First-principles data

At the WC level, orthorhombic Y$_3$Ag$_2$AuMg$_3$ in #38 shows a density of states within about 0.2 eV of the Fermi level of 0.961 states/eV per atom.
According to r²SCAN, trigonal ordered Zr$_5$Al$_{0.5}$Ga$_{0.5}$Sn$_3$ in #162 has a volume of 21 Å³/atom.
At the PBEsol level, trigonal VTaNbC$_3$ in #164 (P$\bar{3}$m1 ordering, 33% unlike pairs) shows a volume of 10 Å³/atom.
According to GFN1-xTB (tight binding), B1 titanium monoxide has a density of states within about 0.2 eV of the Fermi level of 3.461 states/eV per atom, a mean Fermi velocity of 1.252 10⁵ m/s and an energy relative to the C2/m structure of 344.5 meV/atom.
At the LDA level, rhombohedral TiMo in #166 shows a density of states within about 0.2 eV of the Fermi level of 1.277 states/eV per atom and a mean Fermi velocity of 4.088 10⁵ m/s.
According to EAM (force field), B2 nickel monoaluminide in #221 has a longitudinal speed of sound in a polycrystal of 4.971 km/s, a transverse speed of sound in a polycrystal of 2.133 km/s and an elastic Debye temperature of 302.7 K.
At the MACE-MPA-0 (machine-learned potential) level, HfZrN2 in P-3m1 (+0.75% uniaxial strain along [11-20]) shows an energy relative to the unstrained cell of 0.825 meV/atom and a uniaxial stress, positive in tension of 2.939 GPa.
According to SevenNet-0 (machine-learned potential), monoclinic Ag$_3$Au$_3$Sn$_2$ in #6 has a shear modulus (Hill average) of 6.10 GPa, a Young's modulus (Hill average) of 17.80 GPa, a Poisson's ratio (Hill average) of 0.459, a longitudinal speed of sound in a polycrystal of 2.570 km/s, a transverse speed of sound in a polycrystal of 0.710 km/s and an elastic Debye temperature of 89.19 K.
According to SevenNet-l3i5 (machine-learned potential), rhombohedral BaFe$_2$HfO$_6$ in #146 has a bulk modulus of 109 GPa.
According to PBEsol, an isolated sheet of GeBiSbSe$_4$ (remark: doubtful) has an ionization energy of 5.6 eV.
According to PBE, tetragonal ordered Cd$_{0.5}$Zn$_{0.5}$Se in #115 has a formation energy of -0.6 eV/atom.
At the r²SCAN level, monoclinic ordered Ta$_{0.5}$Nb$_{0.5}$N in #12 (uniaxial strain ∥ [100]: -0.8%) shows a longest distance from N to its first shell of neighbours of 2.365 Å and a mean transverse strain of 0.268 %.
According to PBE, cubic LaSnAlTiO$_6$ in #216 has a mean electron effective mass of 1.50 m_e.
According to PBEsol, tetragonal ordered Ga$_{0.5}$Al$_{0.5}$P in #115 has a lowest optical phonon at the zone centre (negative if imaginary) of 117.0 cm⁻¹.
At the PET-OMat-S (machine-learned potential) level, monoclinic PdPtGeSi in #6 (remark: without LO-TO splitting) shows a highest zone-center phonon frequency of 367 cm-1.
According to GFN1-xTB (tight binding), trigonal ordered GaP$_{0.5}$As$_{0.5}$ in #156 has a volume of 23 Å³/atom.
According to PBEsol, rhombohedral Mn$_2$PCl in #166 (remark: not the ground state) has a volume of 16 Å³/atom.
According to PBE+D3(BJ), rhombohedral Sb$_2$STe$_2$ in #160 has a lattice constant a of 4.144 Å, a lattice constant c of 28.68 Å, a density of 6.198 g/cm³, a mean distance to the nearest neighbour of 2.899 Å, a shortest distance from Sb to its first shell of neighbours of 2.731 Å and a longest distance from Sb to its first shell of neighbours of 3.186 Å.
At the MACE-MPA-0 (machine-learned potential) level, Ba8Bi4OH2 in I4/mmm shows a volume of 37 Å³/atom.
According to LDA, ZnCdTe2 in P-4m2 (+2.4% biaxial strain in the (001) plane) (remark: without LO-TO splitting) has a highest zone-center phonon frequency of 173 cm-1.
According to PBE, monoclinic ordered Ga$_{0.8}$Al$_{0.2}$As$_{0.6}$Sb$_{0.4}$ in #8 (-0.8% isotropic strain within the (001) plane) (remark: doubtful: the gap is so narrow that the bands may be crossed or inverted) has a calculated smallest direct gap of 0.064 eV.
At the LDA level, LaTe2 in P4/nmm shows a density of states within about 0.4 eV of the Fermi level of 0.203 states/eV per atom.
According to PBEsol, trigonal GeSi$_4$C in #156 (-2% isotropic strain within the (0001) plane) has a strain normal to the (0001) plane of 1.002 %.
At the PBEsol level, tetragonal ordered SrZr$_{0.5}$Hf$_{0.5}$O$_3$ in #99 (remark: doubtful) shows a hole mass (harmonic mean over directions) of 1.323 m_e.